According to r2SCAN, Rb$_{2}$AgCrCl$_{6}$ (Fm$\bar{3}$m, cubic) has a bulk modulus of 34 GPa. At the r2SCAN level, Al$_{5}$As$_{3}$S$_{3}$ (Cm, monoclinic) shows a net spin moment of 0.00 μB/atom.